Calculations on a potassium-for-aluminum substitution in Mo$_3$Al (space group Pm-3n, no. 223) with r²SCAN yield a QTAIM atomic charge q(K) of 0.37 e, an atomic magnetic moment of potassium of 0 μ_B, an Ω$_{rel}$ of 9.2 Å^3 and a shortest K-Mo interatomic distance of 2.85 Å.